[r2SCAN meta-GGA] Rh5CoV6 [Immm]: average volume of vanadium atoms by Bader partitioning = 9.9 Å3, average volume of cobalt atoms by Bader partitioning = 13.3 Å3, average volume of rhodium atoms by Bader partitioning = 17.2 Å3
[r2SCAN+rVV10] Pd2CuF11 [Ibam]: average volume of copper atoms by Bader partitioning = 12.3 Å3, average volume of palladium atoms by Bader partitioning = 10.3 Å3, average volume of fluorine atoms by Bader partitioning = 14.8 Å3
[r2SCAN meta-GGA] CuMnAs [Pnma]: average volume of manganese atoms by Bader partitioning = 12.3 Å3, average volume of copper atoms by Bader partitioning = 12.4 Å3, average volume of arsenic atoms by Bader partitioning = 20.8 Å3
[r2SCAN+rVV10] Bi5MnCe3 [P63/mcm]: average volume of cerium atoms by Bader partitioning = 23.0 Å3, average volume of manganese atoms by Bader partitioning = 15.0 Å3, average volume of bismuth atoms by Bader partitioning = 34.8 Å3
[r2SCAN+rVV10] BeSb2 [C2/c]: average volume of beryllium atoms by Bader partitioning = 3.5 Å3, average volume of antimony atoms by Bader partitioning = 37.0 Å3
[r2SCAN meta-GGA] ZrY5As6 [C2/m]: average volume of yttrium atoms by Bader partitioning = 15.4 Å3, average volume of zirconium atoms by Bader partitioning = 15.1 Å3, average volume of arsenic atoms by Bader partitioning = 32.2 Å3
[r2SCAN meta-GGA] PdSc2Si3 [P6/mmm]: average volume of scandium atoms by Bader partitioning = 11.4 Å3, average volume of palladium atoms by Bader partitioning = 23.0 Å3, average volume of silicon atoms by Bader partitioning = 19.1 Å3
[r2SCAN meta-GGA] AlAg2Sr8 [Cm]: average volume of strontium atoms by Bader partitioning = 32.4 Å3, average volume of silver atoms by Bader partitioning = 62.1 Å3, average volume of aluminum atoms by Bader partitioning = 76.1 Å3
[r2SCAN meta-GGA] Pt3MgSr2Ge4 [P-4m2]: average volume of strontium atoms by Bader partitioning = 18.1 Å3, average volume of magnesium atoms by Bader partitioning = 6.4 Å3, average volume of platinum atoms by Bader partitioning = 26.1 Å3, average volume of germanium atoms by Bader partitioning = 20.4 Å3
[r2SCAN+rVV10] C18H10FeN6Pd [Pnnm]: average volume of iron atoms by Bader partitioning = 7.6 Å3, average volume of palladium atoms by Bader partitioning = 19.2 Å3, average volume of carbon atoms by Bader partitioning = 12.1 Å3, average volume of nitrogen atoms by Bader partitioning = 15.6 Å3, average volume of hydrogen atoms by Bader partitioning = 6.6 Å3
[r2SCAN meta-GGA] RhCaO3 [P21/m]: average volume of calcium atoms by Bader partitioning = 10.9 Å3, average volume of rhodium atoms by Bader partitioning = 11.0 Å3, average volume of oxygen atoms by Bader partitioning = 11.3 Å3
[r2SCAN meta-GGA] Ir7RhCr4 [P-1]: average volume of chromium atoms by Bader partitioning = 9.6 Å3, average volume of rhodium atoms by Bader partitioning = 13.4 Å3, average volume of iridium atoms by Bader partitioning = 16.2 Å3
[r2SCAN meta-GGA] NiAs-type MnSe: average volume of manganese atoms by Bader partitioning = 12.1 Å3, average volume of selenium atoms by Bader partitioning = 27.4 Å3
[r2SCAN meta-GGA] Mo4W5 [C2/m]: average volume of tungsten atoms by Bader partitioning = 16.4 Å3, average volume of molybdenum atoms by Bader partitioning = 15.0 Å3
[r2SCAN meta-GGA] Zn4Mg4Ca3 [Immm]: average volume of calcium atoms by Bader partitioning = 16.2 Å3, average volume of magnesium atoms by Bader partitioning = 10.8 Å3, average volume of zinc atoms by Bader partitioning = 42.0 Å3
[r2SCAN meta-GGA] Cu2PtMg8 [C2/m]: average volume of magnesium atoms by Bader partitioning = 7.7 Å3, average volume of platinum atoms by Bader partitioning = 53.1 Å3, average volume of copper atoms by Bader partitioning = 44.2 Å3
[r2SCAN+U] NbCrMnO6 [P42nm]: average volume of manganese atoms by Bader partitioning = 6.7 Å3, average volume of chromium atoms by Bader partitioning = 7.7 Å3, average volume of niobium atoms by Bader partitioning = 8.8 Å3, average volume of oxygen atoms by Bader partitioning = 11.6 Å3
[r2SCAN meta-GGA] NaTl-type ZnLi [Fd-3m]: average volume of lithium atoms by Bader partitioning = 3.6 Å3, average volume of zinc atoms by Bader partitioning = 24.7 Å3
[r2SCAN meta-GGA] Ga3Ni2Fe [P4/mmm]: average volume of iron atoms by Bader partitioning = 12.3 Å3, average volume of nickel atoms by Bader partitioning = 12.0 Å3, average volume of gallium atoms by Bader partitioning = 12.4 Å3
[r2SCAN meta-GGA] Ba2Zn4Ge3Bi [P-4m2]: average volume of barium atoms by Bader partitioning = 26.4 Å3, average volume of zinc atoms by Bader partitioning = 17.7 Å3, average volume of germanium atoms by Bader partitioning = 26.2 Å3, average volume of bismuth atoms by Bader partitioning = 30.6 Å3
[r2SCAN meta-GGA] Zn3Pd2Sr2 [C2/m]: average volume of strontium atoms by Bader partitioning = 20.5 Å3, average volume of palladium atoms by Bader partitioning = 25.2 Å3, average volume of zinc atoms by Bader partitioning = 20.4 Å3
[r2SCAN meta-GGA] Zn6AuAg5 [Immm]: average volume of silver atoms by Bader partitioning = 17.7 Å3, average volume of gold atoms by Bader partitioning = 20.8 Å3, average volume of zinc atoms by Bader partitioning = 12.8 Å3
[r2SCAN meta-GGA] Ru3NbSc2 [Cmmm]: average volume of scandium atoms by Bader partitioning = 9.8 Å3, average volume of niobium atoms by Bader partitioning = 13.3 Å3, average volume of ruthenium atoms by Bader partitioning = 21.2 Å3
[r2SCAN meta-GGA] Y4C2As [Cmcm]: average volume of yttrium atoms by Bader partitioning = 16.2 Å3, average volume of carbon atoms by Bader partitioning = 21.6 Å3, average volume of arsenic atoms by Bader partitioning = 33.7 Å3